DFT results

[ωB97M-V/SMD//B3LYP-D4] second transition state in the aqueous cleavage of the Si-H bond of SiH2(OH)-H by OH⁻, 3 further explicit waters, etchant at 1 mol/L, associative path; at this point: Si-H breaks: Si-H Wiberg bond order (bond to the leaving group) = 0.23, intrinsic atomic orbital charge on the central Si = 1.28 e, intrinsic atomic orbital charge on the leaving H = -0.49 e
[ωB97M-V/SMD//B3LYP-D4] intermediate in the aqueous cleavage of the Si-H bond of Si(OH)3-H by HF2⁻ with NH4⁺, 3 further explicit waters, etchant at 1 mol/L, its parts already together, associative path; at this point: adduct: Si-H Wiberg bond order (bond to the leaving group) = 0.82, intrinsic atomic orbital charge on the central Si = 1.67 e, intrinsic atomic orbital charge on the leaving H = -0.25 e, Si-F Wiberg bond order (new bond) = 0.44